[r²SCAN+rVV10] barium chromium sulfide Ba3CrS5 (P6_3/mcm): elastic stiffness C11 = 90.0 GPa, elastic stiffness C12 = 37.6 GPa, elastic stiffness C13 = 24.8 GPa, elastic stiffness C33 = 90.0 GPa, elastic stiffness C44 = 27.3 GPa